DFT results

According to r2SCAN+rVV10, t-phase ZrO2 (P42/nmc) with 12.5% Eu (cation-site basis) and 3.12% compensating O vacancies (O-site basis) (stress-free, one quasi-random Zr28Eu4O62 cell) (remark: the cell is held, and may deform if free) has an effective polar-mode frequency of 232 cm^-1.